Calculated properties

Calculations on S substituting for N in Ga5NPAs3 (Imm2) (1 in 5) with DFT-PBEsol yield an energy of substitution of -2.09 eV. Calculations on silver-site mercury in Mg4PdAg2 (R-3m, no. 166) (substitution level 1/8) with mBEEF (remark: doubtful: it includes the strain energy of another functional's geometry) yield an energy of substitution of -0.23 eV. Calculations on iridium-site ruthenium in IrPt2 (P-3m1, no. 164) (substitution level 1/9) with DFT-r2SCAN yield an energy of substitution of -0.18 eV. With DFT-PBEsol, we obtain for nitrogen-site chlorine in CaRhN (P4/mmm, no. 123) (substitution level 1/8) (remark: doubtful: two programs disagree under PBEsol) an energy of substitution of 0.93 eV. With DFT-HSE06, we obtain for niobium-site titanium (next to 4 Nb and 8 Pt) in Nb4RhPt3 (P4/mmm, no. 123) (substitution level 1/16) (remark: doubtful) an energy of substitution of -0.40 eV. With DFT-r2SCAN, we obtain for Mn substituting for Mg in Ca3Mg2Ag (P4/mmm) (1 in 8) an energy of substitution of 0.74 eV. Calculations on sulfur-site antimony in MgHgZn2S4 (I-42m, no. 121) (substitution level 1/16) with optB88-vdW (remark: doubtful: it includes the strain energy of another functional's geometry) yield an energy of substitution of 3.06 eV. Calculations on antimony-site silicon in SnSb3 (R-3m, no. 166) (substitution level 1/24) with MACE-MPA-0 (machine-learned potential) (remark: doubtful) yield an energy of substitution of 0.68 eV. Calculations on sulfur-site nitrogen (site 6 of 6) in HfTiS3Se (Cm, no. 8) (substitution level 1/18) with rVV10 yield an energy of substitution of 1.05 eV. Calculations on Bi substituting for Ti in SnB2TiO6 (R-3) (1 in 4) with BEEF-vdW (remark: doubtful: it includes the strain energy of another functional's geometry) yield an energy of substitution of 6.30 eV. Calculations on N substituting for O (site 3 of 3) in Y2ZrO5 (C2/c) (1 in 20) with TPSS (remark: doubtful: it includes the strain energy of another functional's geometry) yield an energy of substitution of 5.27 eV. With DFT-PBEsol, we obtain for niobium-site titanium (next to 2 Al, 6 Mo and 6 Nb) in Nb6Mo5Al (C2/m, no. 12) (substitution level 1/12) an energy of substitution of -0.19 eV. With DFT-HSE06, we obtain for Br substituting for O in rutile VO2 (P42/mnm) (1 in 16) (remark: doubtful: the cells may differ in a second way, such as a distortion that only some of them made, so their differences needn't come from the stated change) an energy of substitution of 1.67 eV. With DFT (LDA), we obtain for sulfur-site oxygen (6-fold site) in Nb3S4 (P6_3/m, no. 176) (substitution level 1/16) (remark: doubtful: it includes the strain energy of another functional's geometry) an energy of substitution of -0.86 eV. Calculations on scandium-site lanthanum in ScCu2O4 (C2/c, no. 15) (substitution level 1/4) with DFT-HSE06 yield an energy of substitution of 0.10 eV. With DFT-r2SCAN, we obtain for Sr substituting for Ca (7-fold site) in CaGe2 (P-3m1) (1 in 12) an energy of substitution of 0.04 eV. With DFT (LDA), we obtain for zinc-site lead in chalcopyrite-type zinc tin antimonide (substitution level 1/10) (remark: doubtful: it includes the strain energy of another functional's geometry) an energy of substitution of 1.11 eV. With r2SCAN+D3(BJ), we obtain for selenium-site iodine (site 2 of 5) in Ti2Sn3Se10 (P-1, no. 2) (substitution level 1/20) an energy of substitution of -0.53 eV. With DFT-r2SCAN, we obtain for cadmium-site platinum in cadmium carbodiimide (R-3m, no. 166) (substitution level 1/16) an energy of substitution of 3.21 eV. With r2SCAN+SOC, we obtain for Sr substituting for K in CsKIn2Pb2 (P4mm) (1 in 4) (remark: doubtful) an energy of substitution of -0.42 eV. With DFT (LDA), we obtain for tin-site magnesium in pyrite-type stannic oxide (substitution level 1/16) (remark: doubtful: it includes the strain energy of another functional's geometry) an energy of substitution of 1.65 eV. With DFT-r2SCAN, we obtain for sulfur-site phosphorus in CsAcS2 (R-3m, no. 166) (substitution level 1/14) an energy of substitution of 3.45 eV. Calculations on K substituting for Sr in SrLa2SnO6 (R-3) (1 in 4) with PBEsol+D3 (remark: doubtful: it includes the strain energy of another functional's geometry) yield an energy of substitution of 4.77 eV. Calculations on Al substituting for Sn (next to 3 S and 3 Se) in Sn3PtS4Se4 (Pm) (1 in 6) with PET-OMat-S+D3(BJ) (machine-learned potential) yield an energy of substitution of -0.61 eV.